Q: What does PET-OMAD-S (machine-learned potential) give for AlAs4Ga2In in #25 (+1.6% (001) biaxial strain) (remark: without LO-TO splitting)?
A: The highest Γ-point phonon frequency is 350 cm⁻¹.

Q: What does MACE-MPA-0 (machine-learned potential) give for TiMo2Cr in P4/mmm?
A: The G_H is 74.25 GPa, the aggregate Young's modulus Y (VRH) is 201.5 GPa, the elastic stiffness constant C11 is 372.4 GPa, the elastic stiffness constant C12 is 152.9 GPa, the elastic stiffness constant C13 is 166.5 GPa and the elastic stiffness constant C33 is 400.7 GPa.

Task: estimate the GGA-PBEsol result for BiSc2Te in #12.
Answer: atomic volume 25.3 Å3/atom

Q: What does vdW-DF3-opt1 give for BCK in #194 (remark: doubtful: the gap is so narrow that the bands may be crossed or inverted)?
A: The computed energy band gap is 0.07 eV.

Q: What does PET-OMat-S (machine-learned potential) give for Cu2Ga3La in #191?
A: The bulk modulus B is 82 GPa.

Task: estimate the GGA-PBEsol result for Li2RaGeSe4 in I-42m (-1.6% biaxial strain in the (001) plane).
Answer: min. optical phonon freq. at Γ (imag. as negative) 50.47 cm⁻¹

Q: What does GGA-PBEsol give for AgClSSr in #129 (-2.4% uniaxial deformation along [001])?
A: The min. optical phonon freq. at Γ (imag. as negative) is 37.14 cm⁻¹.

Q: What does GGA-PBEsol give for Al2CuGa3O8 in #160?
A: The speed of sound (longitudinal, polycrystalline) is 7.240 km/s, the shear sound speed (polycrystalline) is 3.680 km/s and the elastic Debye temperature θ_D is 571.8 K.

Task: estimate the BEEF-vdW result for hexagonal MnCoGe in P63/mmc.
Answer: atomic volume 12.5 Å3/atom

Q: What does HSE06 hybrid DFT give for LiScIrP in F-43m?
A: The computed minimum direct band gap is 0.810 eV.

Task: estimate the GGA-PBEsol result for γ-GeMg2O4 (uniaxial ε_[001] = +3%, ε_⊥ = 0).
Answer: min. optical phonon freq. at Γ (imag. as negative) 189.5 cm⁻¹

Task: estimate the DFT-LDA result for Al2MnNb in #44.
Answer: atomic volume 13.7 Å3/atom